{"formula": "Pb₄Sn₃S₇", "sg": "C2", "case": "gallium replacing lead (site 3 of 4), on 1 of 8 sublattice sites", "xc": "HSE", "calculated gap between the highest occupied and lowest unoccupied levels [eV]": 0.000}
{"formula": "TiSn₄S₂Se₈", "sg": "P3m1", "case": "arsenic replacing sulfur (site 2 of 2), on 1 of 6 sublattice sites", "xc": "LDA", "calculated gap between the highest occupied and lowest unoccupied levels [eV]": 0.000}
{"formula": "Ba₂CuTeO₆", "sg": "C2/m", "case": "neutral barium-site vacancy (12-fold site), periodic cell with 40 atoms", "xc": "HSE", "calculated gap between the highest occupied and lowest unoccupied levels [eV]": 1.096, "total magnetization of the cell [μ_B]": 4, "maximum spin magnetic moment on a single atom [μ_B]": 0.954}
{"formula": "Fe₃Al₂Si₃", "sg": "P1̄", "case": "tin replacing aluminum (15-fold site), on 1 of 8 sublattice sites", "xc": "GGA-PBEsol", "calculated gap between the highest occupied and lowest unoccupied levels [eV]": 0.000}